First-principles data

Calculations on Li5InO4 in Pmmn, no. 59 with r²SCAN yield a net magnetization of 0.00 μB per atom.
Calculations on K2SiN2 in P21/c with the learned potential PET-MAD, at its own relaxed structure and not DFT's yield a MLIP-relaxed volume of 16.10 Å3/atom, an E_f (MLIP energies, MLIP-relaxed geometries) of -0.599 eV/atom and a ΔE_MLIP vs. competing phases (all phases MLIP-relaxed) of 120 meV per atom.